Al1 Mn1 Ni1 [Imma] was studied in r2SCAN, where its V/N equals 13.2 Å^3/atom.
Hf3 Tc3 W3 Zn1 [P4mm] was studied in r2SCAN, where its V/N equals 16.6 Å^3/atom.
Within r2SCAN, Ba1 Cu1 O3 Y1 [C2/m] is found to have a calculated min. direct gap of 3.17 eV.
Within HSE06, orthorhombic lanthanum titanium trioxide [Pnma] is found to have a net magnetization of 0.00 Bohr magnetons per atom. In the lab, LaTiO3 (phase not stated) shows a saturation moment per atom of 0.0014 μB (4.2 K, weak ferromagnet).
Within PBEsol+DMFT at 600 K with a fixed double counting, paramagnetic, Fe4 Sb4 Ti3 V1 [P-43m] (double counting: fixed, bands: pbesol, kelvin: 600) is found to have a charge gap of the paramagnetic DMFT solution of 0.0 eV, a DMFT quasiparticle mass enhancement m*/mb of 1.85, a Sommerfeld coefficient γ per formula unit from DMFT of 105.0 mJ/(mol K²), a maximum single-axis long-lived local moment of the paramagnetic phase from DMFT of 0.81 μ_B and a largest DMFT instantaneous on-site magnetic moment (z component) of 1.91 μ_B.
Within r2SCAN, Ba1 S5 Sr1 Y2 [Pnma] is found to have a mass per unit volume of 3.93 g/cm3, a formation energy ΔEcp relative to the most competing phases of 58 meV/atom and an E_coh of 5.41 eV/atom.
Within r2SCAN, Al1 Ge1 Mn2 [P4/mmm] is found to have a maximum local moment m_max of 3.21 μ_B, a μ0M of 0.00 T, a magnitude of the spin polarization at the Fermi level of 0.00 % and a magnetic energy difference ΔE = E_other − EFM (lowest-energy other order) of -88 meV per magnetic atom.
Within r²SCAN+U, Fe2VO5 [C2/c] is found to have a magnetic energy difference ΔE = E_other − EFM (lowest-energy other order) of -71.3 meV per magnetic atom.
CaSc2O4 [C2/m] was studied in r2SCAN, where its bulk modulus K equals 143 GPa.
Au3 Ba1 Ga1 S4 [Pnna] was studied in r2SCAN, where its calculated min. direct gap equals 2.15 eV.
O4 Ru2 Sr1 [I4_1/amd] was studied in r2SCAN, where its mass per unit volume equals 6.80 g/cm3, its formation energy ΔEcp relative to the most competing phases equals 184 meV/atom, its E_coh equals 5.22 eV/atom and its density of states at the Fermi energy equals 0.34 per eV per atom.
Within r²SCAN+rVV10, Sr3Nb2CS4 [C2/c] is found to have a mass per unit volume of 4.30 g/cm3, a formation energy ΔEcp relative to the most competing phases of 81 meV/atom, an E_coh of 5.75 eV/atom and a density of states at the Fermi energy of 0.13 per eV per atom.
Nb2 O7 Sn1 [Pnna] was studied in r²SCAN+rVV10, where its ΔEf equals -2.60 eV/atom.
C1 Mn3 Si1 [Cmcm] (double counting: fixed, bands: r2scan, kelvin: 600) was studied in r²SCAN+DMFT at 600 K with a fixed double counting, where its percentage of magnetic-ion-derived states at the poorer edge of the DMFT gap Eg, reported as 0 if Eg is zero or set by a wide band equals 0.00 %.
Within r2SCAN, Ge2 O5 Pd3 [P2/c] is found to have a V/N of 11.1 Å^3/atom.
ordered CuI0.75Br0.25 [Cm] was studied in HSE06, where its calculated band gap equals 1.67 eV.
Within r²SCAN+U, Co2 Cu1 O3 [P3m1] is found to have a net magnetization of 0.00 Bohr magnetons per atom.
Within HSE06, Sc2O3 (scandium oxide) [R-3c] is found to have a net magnetization of 0.00 Bohr magnetons per atom.
Ga2 Mg1 O6 Ti1 [Imma] was studied in r2SCAN, where its calculated band gap equals 2.34 eV.
Within r2SCAN, Ni1 Pd6 Se4 [P2_1] is found to have a bulk modulus K of 110 GPa.
Within r2SCAN, Ba2 Ni2 O5 [I4_1/amd] is found to have a bulk modulus K of 89 GPa.
Within r²SCAN+rVV10, Y2Co2Se5 [P42/nmc] is found to have a V/N of 23.3 Å^3/atom.
Within r2SCAN, Co3 Ga3 Zn1 [Pmc2_1] is found to have a maximum local moment m_max of 0.95 μ_B, a μ0M of 0.00 T, a magnitude of the spin polarization at the Fermi level of 0.00 % and a magnetic energy difference ΔE = E_other − EFM (lowest-energy other order) of -23 meV per magnetic atom.
Within r2SCAN, Mo2B2O9 [C2] is found to have a mass per unit volume of 3.46 g/cm3, a formation energy ΔEcp relative to the most competing phases of 54 meV/atom and an E_coh of 5.98 eV/atom.